{"compound": "a-InGaZnO (In:Ga:Zn = 3:2:1)", "system": "O atom (bonded to 1 In and 2 Ga; 3.55 Å from the defect) at interstitial H (charge +1; as a hydroxyl; nearest metals Ga at 2.2 Å, Ga at 2.4 Å, Zn at 2.5 Å, In at 3.0 Å and In at 3.0 Å)", "method": "HSE06 on r2SCAN geometries", "remark": "such values missed their lab check; a learned potential made the glass", "¹⁷O QCC (C_Q) [MHz]": 6.05}
{"compound": "a-InGaZnO (In:Ga:Zn = 1:1:2)", "system": "O atom (bonded to 1 Ga and 2 Zn; to 2 Ga and 1 Zn without the defect; 3.49 Å from the defect) at interstitial H (charge +1; as a hydroxyl; nearest metals Ga at 2.5 Å, Zn at 2.6 Å, Ga at 2.7 Å, In at 2.7 Å and In at 2.8 Å)", "method": "r2SCAN", "remark": "such values missed their lab check; a learned potential made the glass; includes a lasting rearrangement of the glass", "¹⁷O QCC (C_Q) [MHz]": 5.33, "EFG tensor asymmetry": 0.28}
{"compound": "a-InGaZnO (In:Ga:Zn = 1:3:6)", "system": "O atom (bonded to 1 In, 1 Ga and 1 Zn; 2.96 Å from the defect) at an O vacancy (charge +2; the missing O was bonded to 1 Ga and 3 Zn; nearest metals Zn at 2.0 Å, Zn at 2.5 Å, Zn at 2.8 Å, Zn at 2.8 Å and Ga at 3.0 Å)", "method": "LAK on r2SCAN geometries", "remark": "such values missed their lab check; a learned potential made the glass; includes a lasting rearrangement of the glass", "¹⁷O QCC (C_Q) [MHz]": 4.10}
{"compound": "amorphous Ga-Zn oxide (Ga:Zn = 1:5)", "system": "O atom (bonded to 2 Ga and 1 Zn; 3.60 Å from the defect) at an O vacancy (charge 0; the missing O was bonded to 2 Ga and 1 Zn; nearest metals Ga at 1.6 Å, Ga at 1.8 Å, Zn at 2.5 Å, Zn at 3.0 Å and Zn at 3.4 Å)", "method": "LAK on r2SCAN geometries", "remark": "such values missed their lab check; a learned potential made the glass", "¹⁷O QCC (C_Q) [MHz]": 4.90}
{"compound": "non-crystalline Ga-Zn oxide of metal composition Ga:Zn = 1:2", "system": "O atom (neighbours Ga at 1.78 Å (which has 3 O), Zn at 1.94 Å (4 O), Zn at 2.05 Å (4 O); 2.56 Å from the defect) at an O vacancy (charge +2; the missing O was bonded to 1 Ga and 2 Zn; nearest metals Zn at 2.1 Å, Zn at 2.1 Å, Ga at 2.5 Å, Zn at 2.9 Å and Zn at 3.3 Å)", "method": "LAK on r2SCAN geometries", "remark": "such values missed their lab check; a learned potential made the glass; includes a lasting rearrangement of the glass", "¹⁷O QCC (C_Q) [MHz]": 3.50, "EFG tensor asymmetry": 0.49}
{"compound": "a-InGaZnO (In:Ga:Zn = 5:1:6)", "system": "O atom (bonded to 1 In and 3 Zn; 3.18 Å from the defect) at an O vacancy holding one H (charge +1; as H on metal; the missing O was bonded to 3 In and 1 Zn; nearest metals Zn at 2.0 Å, In at 2.3 Å, In at 2.4 Å, In at 2.8 Å and In at 2.8 Å)", "method": "LAK on r2SCAN geometries", "remark": "such values missed their lab check; a learned potential made the glass", "¹⁷O QCC (C_Q) [MHz]": -2.61}
{"compound": "amorphous In-Zn oxide (In:Zn = 2:1)", "system": "O atom (bonded to 4 In; 3.05 Å from the defect) at interstitial H (charge +1; as a hydroxyl; nearest metals Zn at 2.4 Å, In at 2.6 Å, In at 2.8 Å, In at 2.9 Å and In at 3.0 Å)", "method": "HSE06 on r2SCAN geometries", "remark": "such values missed their lab check; a learned potential made the glass; the structure isn't a minimum in HSE06", "¹⁷O QCC (C_Q) [MHz]": 3.53}
{"compound": "non-crystalline In-Ga oxide of metal composition In:Ga = 2:1", "system": "O atom (bonded to 2 In and 1 Ga; to 3 In and 1 Ga without the defect; 2.19 Å from the defect) at interstitial H (charge -1; as a hydroxyl; nearest metals In at 2.6 Å, In at 2.6 Å, Ga at 2.8 Å, Ga at 2.9 Å and In at 2.9 Å)", "method": "LAK on r2SCAN geometries", "remark": "such values missed their lab check; a learned potential made the glass; it may ionize in a larger cell; metals trap two of the electrons, and in HSE06 such forms are almost never as stable as charge +1; includes a lasting rearrangement of the glass", "¹⁷O QCC (C_Q) [MHz]": 4.15}
{"compound": "a-InGaZnO (In:Ga:Zn = 2:1:2)", "system": "O atom (bonded to 1 In, 1 Ga and 1 Zn; to 2 In, 1 Ga and 1 Zn without the defect; 2.38 Å from the defect) at an O vacancy holding one H (charge +1; as H on metal; the missing O was bonded to 2 In and 1 Zn; nearest metals In at 2.1 Å, Zn at 2.5 Å, Zn at 2.6 Å, In at 2.7 Å and Zn at 3.2 Å)", "method": "LAK on r2SCAN geometries", "remark": "such values missed their lab check; a learned potential made the glass", "¹⁷O QCC (C_Q) [MHz]": 3.99}
{"compound": "amorphous Ga-Zn oxide (Ga:Zn = 2:1)", "system": "O atom (bonded to 1 Ga and 2 Zn; to 1 Ga and 3 Zn without the defect; 2.48 Å from the defect) at an O vacancy holding one H (charge -1; as H on metal; the missing O was bonded to 2 Ga and 1 Zn; nearest metals Ga at 1.7 Å, Zn at 2.0 Å, Ga at 2.5 Å, Zn at 3.0 Å and Ga at 3.1 Å)", "method": "r2SCAN", "remark": "such values missed their lab check; a learned potential made the glass; metals trap two of the electrons", "¹⁷O QCC (C_Q) [MHz]": 5.74, "EFG tensor asymmetry": 0.33}
{"compound": "a-InGaZnO (In:Ga:Zn = 10:1:1)", "system": "O atom (bonded to 3 In; 2.74 Å from the defect) at an O vacancy holding two H (charge +2; as one H on metal and a hydroxyl; the missing O was bonded to 2 In and 1 Ga; nearest metals Ga at 1.8 Å, In at 2.0 Å, In at 2.3 Å, In at 3.2 Å and In at 3.5 Å)", "method": "r2SCAN", "remark": "such values missed their lab check; a learned potential made the glass", "¹⁷O QCC (C_Q) [MHz]": 4.27, "EFG tensor asymmetry": 0.49}
{"compound": "non-crystalline In-Ga oxide of metal composition In:Ga = 3:1", "system": "O atom (bonded to 3 In; 2.87 Å from the defect) at interstitial H (charge +1; as a hydroxyl; nearest metals In at 2.6 Å, In at 2.6 Å, In at 2.6 Å, In at 2.8 Å and In at 3.2 Å)", "method": "LAK on r2SCAN geometries", "remark": "such values missed their lab check; a learned potential made the glass; includes a lasting rearrangement of the glass", "¹⁷O QCC (C_Q) [MHz]": 4.35}
{"compound": "a-In2O3", "system": "O atom (bonded to 3 In; 3.26 Å from the defect) at interstitial H (charge -1; as H on metal; nearest metals In at 1.8 Å, In at 2.0 Å, In at 2.9 Å, In at 3.1 Å and In at 3.1 Å)", "method": "LAK on r2SCAN geometries", "remark": "such values missed their lab check; a learned potential made the glass; usually not the lowest form at this charge; includes a lasting rearrangement of the glass", "¹⁷O QCC (C_Q) [MHz]": 3.39}
{"compound": "amorphous In-Ga oxide (In:Ga = 1:5)", "system": "O atom (bonded to 3 Ga; 3.62 Å from the defect) at interstitial H (charge -1; as H on metal; nearest metals Ga at 1.6 Å, Ga at 2.3 Å, Ga at 2.4 Å, Ga at 2.9 Å and In at 3.2 Å)", "method": "r2SCAN", "remark": "such values missed their lab check; a learned potential made the glass; usually not the lowest form at this charge", "¹⁷O QCC (C_Q) [MHz]": 4.99, "EFG tensor asymmetry": 0.64}
{"compound": "a-InGaZnO (In:Ga:Zn = 2:3:1)", "system": "O atom (neighbours Ga at 1.89 Å (which has 4 O), Ga at 1.97 Å (4 O), In at 2.20 Å (5 O); 1.97 Å from the defect) at an O vacancy (charge +2; the missing O was bonded to 1 In and 2 Ga; nearest metals Ga at 2.0 Å, In at 2.0 Å, Ga at 3.0 Å, Ga at 3.1 Å and Ga at 3.5 Å)", "method": "LAK on r2SCAN geometries", "remark": "such values missed their lab check; a learned potential made the glass; the sign means little, as η is near 1", "¹⁷O QCC (C_Q) [MHz]": 5.55, "EFG tensor asymmetry": 0.93}
{"compound": "non-crystalline Ga-Zn oxide of metal composition Ga:Zn = 1:1", "system": "O atom (bonded to 2 Ga and 2 Zn; to 2 Ga and 1 Zn without the defect; 3.04 Å from the defect) at an O vacancy (charge 0; the missing O was bonded to 2 Ga and 1 Zn; nearest metals Ga at 1.4 Å, Zn at 1.8 Å, Ga at 2.0 Å, Zn at 3.1 Å and Zn at 3.2 Å)", "method": "HSE06 on r2SCAN geometries", "remark": "such values missed their lab check; a learned potential made the glass", "¹⁷O QCC (C_Q) [MHz]": 3.47}